Simulation summary

crystal & case & method & remark & result \\
\hline
pristine (100) surface of TiN & trimethylamine adsorbed, 1.16 nm² surface unit cell & transition-state theory on r2SCAN+rVV10 & not checked against measurements & Arrhenius activation energy Ea,des for desorption of the intact molecule, T = 250 °C 1.00 eV; log10 of the pre-exponential factor for molecular desorption in s⁻¹ at 250 °C 16.9; log10 of the rate coefficient for molecular desorption in s⁻¹ at 150 °C 5.0; log10 of the rate coefficient for molecular desorption in s⁻¹ at 250 °C 7.3; log10 of the rate coefficient for molecular desorption in s⁻¹ at 350 °C 8.8; log10 of the rate coefficient for molecular desorption in s⁻¹ at 450 °C 9.9 \\
FeB-type TiSi(010) / 4 atomic planes of hcp Ru(0001) / FeB-type TiSi(010) junction & stack listed bottom to top, 3:15:3 surface unit cells, maximum strain 2.1%, twist between close-packed rows of successive crystals 8° then 8° & LAK + Landauer transport & the same calculation in r2SCAN missed its lab check on sharp joins of pure metals; an idealized interface; a lower structure may exist & resistance-area product 7.53 fΩ m²; 1 − T̄ (T̄ = mean electron transmission probability) 65.0 %; G/A (Landauer) 0.08637 ×10¹⁵ S/m² \\
gas-phase DEA reaction TiHF3 + e⁻ → TiF3⁻ + H & - & CCSD(T)//ωB97X-D3(BJ) & not checked against measurements; spin-contaminated & thermochemical threshold Eth(0 K) 1.43 eV \\
Ru(acac)3 adsorbed on amorphous Al2O3 with 7.2 OH per nm² & coverage 0.45 per nm², intact & r2SCAN+rVV10 & partly dissociated, with a bond stretched by over 18%; one small patch, and a learned potential made the glass; the surface is metastable, as it has a lower form; a bond of the surface opens & shortest Ru-O bond length between adsorbate and surface 2.08 Å; shortest O-Al bond length between adsorbate and surface 1.82 Å; shortest H···O hydrogen-bond distance (surface O-H donor) 1.75 Å; largest Ru-O bond length change upon adsorption 2.478 Å; largest C-O bond length change upon adsorption 0.012 Å \\
the reaction SiCl3OCH(CH2N(CH3)2)(CH3)* → SiCl2OCH(CH2N(CH3)2)(CH3)* + Cl* on Ni/Si-terminated NiSi(111) & - & rev-vdW-DF2 & it probably has a faster way to split & TS Si···Cl distance (bond cleavage) 2.20 Å; imaginary frequency of the transition state (magnitude, rigid slab) 120 cm-1; net Bader charge of the adsorbate at the transition state -0.30 e; ZPVE correction to the forward barrier height -0.03 eV \\
O monovacancy close to the am-Al2O3/beta-Ga2O3(-201) heterointerface & within non-crystalline Al2O3, 1.1 Å from interface no. 1 & HISS & one site in one model; a metastable level in HSE06; the same calculation in HSE06 missed its lab check & (+1/0) charge transition level above the VBM of β-Ga2O3 4.12 eV \\
Zn+Ti co-substituted AlN in the zinc blende structure (cation site fractions: Zn 16.7%, Ti 16.7%) & fully relaxed, single Al32Zn8Ti8N48 SQS & LDA & not checked against measurements & E − Ewz 17.4 meV per formula unit \\
amorphous SiO2 with 4.1 OH per 100 Å² of surface & reaction O-H* + SiH(NMe2)3 → O-SiH(NMe2)2* + HNMe2 (SiH(NMe2)3 = tris(dimethylamino)silane) at a full inhibitor layer of (dimethylamino)trimethylsilane (bound by SiMe3(NMe2) + H* → SiC3H9* + C2H7N; 2.8 per nm²), less one molecule per cell,, 1.45 nm² slab cell, gas phase at 10 Pa & transition-state theory on ωB97M-V//r2SCAN+rVV10 & not checked against measurements; a higher saddle may lie on the way; an unconfirmed saddle; one patch of a glass that a learned potential made; the slab has a lower form; with estimated vibrations & Ea(from adsorbed state, 250 °C) in the Arrhenius rate law 0.93 eV; log10 of the surface reaction rate constant relative to the adsorbed state, k in s⁻¹, T = 250 °C 2.3; log10 γ (γ = reaction probability per collision) at 250 °C -9.4 \\